Computed values

r2SCAN meta-GGA gives rhombohedral Ag₂NiO₂ in R3̄m, no. 166 a frequency of the lowest Γ-point optical mode (negative values denote imaginary frequencies) of -38.78 cm⁻¹.

r2SCAN meta-GGA gives rhombohedral KNa₂LaI₆ in R3, no. 146 (+1.5% isotropic strain within the (0001) plane) a frequency of the lowest Γ-point optical mode (negative values denote imaginary frequencies) of 32.14 cm⁻¹, a mean high-frequency relative permittivity of 3.200, a long-wavelength index of refraction (isotropic average) of 1.789 and a refractive index difference n_e − n_o of -0.001.